DFT results

aqueous cleavage of the Si-Si bond of Si(OSiH3)3-SiH3 (a cluster model of silicon under its native oxide) by HF, 1 M etchant, 3 more waters treated explicitly, associative channel; r²SCAN-D4/SMD//B3LYP-D4 (remark: this method missed its lab check); Gibbs energy change ΔG for forming the prereaction complex from the separated reactants at 25 °C 36.3 kJ/mol; Gibbs free energy of the first transition state (Si-F bond formation and 2 H transfers) relative to the separated reactants at 25 °C 52.0 kJ/mol; ΔG of the first intermediate (adduct) vs. separated reactants at 25 °C 47.7 kJ/mol; Gibbs energy change from the separated reactants to transition state 2 (Si–Si bond scission) at 25 °C 99.3 kJ/mol; Gibbs free energy of the second intermediate (bond cleaved, new group on the central atom) relative to the separated reactants at 25 °C 87.9 kJ/mol; TS3 free energy referenced to the free reactants (H transfer, 25 °C) 87.2 kJ/mol
reaction CH4* → CH3* + H* on Rh(111) precovered with 6.0 CH3 per nm², supercell area of 1.01 nm²; optB88-vdW//rev-vdW-DF2 (remark: not checked against measurements; the search may have missed a lower arrangement of the layer); reaction energy E_rxn, non-interacting separate adsorbates 0.26 eV
monoclinic zirconium dioxide (P2_1/c), N interstitial, charge +2, spin 1/2, about C1 symmetry, nucleus: Zr with 7 O at 2.02 to 2.26 Å and 1 N at 2.61 Å, 2.61 Å from the atom with the most spin; DFT-HSE06; ⁹¹Zr quadrupole coupling constant CQ 40.2 MHz; quadrupolar asymmetry parameter ηQ 0.83; spin density integrated over the atom's Voronoi cell 0.001 electrons; site-projected net spin of s character (PAW sphere) 0.001 electrons; integrated d spin density inside the atomic PAW sphere -0.001 electrons
beta-ZrF4 (100), ligand transfer F* + Al(CH3)3 → CH3* + AlF(CH3)2, which hands CH3 to a top Zr atom (originally bonded to 6 F), 1.54 nm² supercell; HSE06-D3(BJ)//r²SCAN+rVV10 (remark: r2SCAN+rVV10 missed its lab check on barriers; a higher saddle may lie on the way; a lower path may exist); activation energy from the adsorbed state 0.18 eV; ETS − E_separated reactants -1.13 eV; backward barrier from the adsorbed product state 0.46 eV; overall energy barrier, desorption included (largest energy rise from any state to any later state) 1.82 eV
amorphous InGaZnO4 of low density (5.53 g/cm³), interstitial H (charge 0; as H on metal; nearest metals Zn at 1.7 Å, Zn at 1.8 Å, Ga at 2.6 Å, Ga at 3.3 Å and Zn at 3.3 Å); DFT-r2SCAN (remark: not checked against measurements; a learned potential made the glass; this form is never the stable one in HSE06); RMS field spread σB of the whole In, Ga and H EPR hyperfine pattern about its center of gravity 14.0 mT; rms EPR linewidth ΔB_rms (whole pattern, In, Ga and H hyperfine structure, top-contributing nucleus left out) 9.0 mT; normalized participation ratio of the spin density (~170-atom cell) 0.034
Si dangling bond (backed by three C) with N in place of the Si near the interface of Al2O3 on 4H-SiC(0001), Si-face (0001) 4H-SiC under study at interface 1 with Al2O3, defect depth 0.9 Å in the 4H-SiC; DFT-HSE06 (remark: one site in one model; this method missed its lab check); position of the +1/0 charge transition level relative to the valence-band maximum of 4H-SiC 0.80 eV; position of the 0/-2 charge transition level relative to the valence-band maximum of 4H-SiC 3.08 eV
monoclinic hafnia, complex of the O vacancy and F incorporated on the O sublattice, 4-fold Hf-coordinated O site (mean distance 2.20 Å) and 3-fold Hf-coordinated O site (mean distance 2.08 Å), total magnetic moment 1 μB for q = 0 and 0 μB for q = -1; DFT-r2SCAN (remark: such energies were too low in their lab check); vertical absorption energy for exciting an electron from the defect at charge -1 to the conduction band 0.66 eV
HCl adsorbed on Pt(111), with a quarter layer of O in fcc hollows (2×2), coverage 0.94 per nm², intact; r²SCAN+rVV10 (remark: at best metastable, as a reacted form is lower in r2SCAN+rVV10); shortest bond from adsorbate Cl to surface Pt 2.68 angstrom; d_min(H···O) for Cl-H···O hydrogen bonds donated by the adsorbate 2.08 angstrom; largest Δr(Cl–H) upon adsorption 0.021 angstrom
gas-phase reaction SiH2(NEt2)2 → SiH2(NHEt)(NEt2) + C2H4; transition-state theory on PBE0-D3(BJ) (remark: not checked against measurements); log10 of the high-pressure-limit unimolecular rate constant k∞ in s⁻¹ at 200 °C -18.6; log10 of the high-pressure-limit unimolecular rate constant k∞ in s⁻¹ at 300 °C -13.0; log10 of the high-pressure-limit unimolecular rate constant k∞ in s⁻¹ at 400 °C -9.1
an isolated pair of neutral Ne and Br atoms, lowest electronic state found, classical scattering by the repulsive part of the potential, by centre-of-mass energy; scalar-relativistic Hartree-Fock (remark: not checked against measurements); diffusion cross section at 100 eV 2.86 Å²; diffusion cross section at 300 eV 1.70 Å²; diffusion cross section at 1000 eV 0.831 Å²; diffusion cross section at 3000 eV 0.374 Å²
wurtzite AlN (P63mc), Cr on Al's site, charge +1, 2 unpaired electrons, no free-carrier scattering, averaged over directions; HSE06 (partly with r²SCAN force constants) + T-matrix and Boltzmann transport (remark: the same calculation in r2SCAN missed its lab check on dopants that give free carriers; the defect's scattering is probably a little low; leaves out scattering by the defect's spin or reorientation); lattice contribution to the thermal conductivity at 300 K with 1 × 10¹⁷ defects per cm³ 340 W/(m K); κ_lat(300 K) at a defect concentration of 1×10¹⁸ cm⁻³ 337 W/(m K); κ_lat(300 K) at a defect concentration of 1×10¹⁹ cm⁻³ 313 W/(m K); lattice thermal conductivity at 300 K for a defect concentration of 1 × 10²⁰ cm⁻³ 213 W/(m K); lattice thermal conductivity (LTC) with 1 × 10^21 defects/cm^3 at T = 300 K 91.4 W/(m K)
211 MAX phase AlNb2C; RPBE (remark: not checked against measurements); ρ₀λ product along a (constant mean free path approximation) 10.3 ×10⁻¹⁶ Ω m²; ρ₀λ product along c (constant mean free path approximation) 37.3 ×10⁻¹⁶ Ω m²; ρλ averaged over directions at constant λ 13.6 ×10⁻¹⁶ Ω m²
α-cristobalite SiO2(101) terminated by 4.9 non-geminal single silanol groups per nm², reaction O-WF5* + Si2H6 → O-WHF4* + SiH2(SiH3)F (ligand swap with a co-reactant; following O-H* + WF6 → O-WF5* + HF; the grafted W is bonded to one O of the surface), 1.63 nm² supercell; ωB97M-V//r²SCAN+rVV10 (remark: not checked against measurements); reactant adsorption energy (negative if bound) -0.41 eV; E(separated products) − E(separated reactants) 0.35 eV; reaction energy ΔE, separated reactants → separated products, at the most favorable site found 0.27 eV; pre-desorption reaction energy, from separated reactants to adsorbed products -0.11 eV; desorption energy of the gaseous product 0.46 eV
(100) silicon with a 2×1 dimer reconstruction and every dimer atom singly H-terminated, etch step (*Si)2(*SiH)SiF + HF(g) + H2O(g) → (*Si)2SiF2 + *SiH2 + H2O(g) (HF breaking the Si-Si dimer bond, with H2O as the proton's relay; doped with P; P in place of a subsurface Si, two bonds from the site), cell area 1.18 nm²; r²SCAN+rVV10 (remark: not checked against measurements; a state is metallic, and so sensitive to the k-mesh); ΔE_ads of the co-adsorbed reactant pair (negative if favorable) -0.86 eV
Sb in place of one Mo atom 5.0 Å below the Si-terminated tetragonal MoSi2(112) surface; BEEF-vdW on rescaled rev-vdW-DF2 geometries (remark: the same calculation in rev-vdW-DF2 missed its lab check on pure metals); energy change on replacing one molybdenum atom with antimony drawn from gaseous SbH3 less 3/2 H2, the removed atom going to solid molybdenum 4.33 eV
gaseous SnCl2(OtBu)⁻, singlet, anion of: (tert-butoxo)dichlorotin; ωB97X-D3(BJ); r(Sn-Cl) (center to ligand) 2.488 angstrom; R_Sn–O 2.015 angstrom; Cl–Sn–Cl angle 95 deg; Cl–Sn–O angle 99 deg